First-principles data

Task: estimate the PBEsol result for 3C-SiC.
Answer: energy relative to the R3m phase 1.18 meV/atom

Q: What does AM05 give for wurtzite ZnS (initially wurtzite) (remark: doubtful: it includes the strain energy of another functional's geometry)?
A: The energy relative to the R3m phase is 0.64 meV/atom.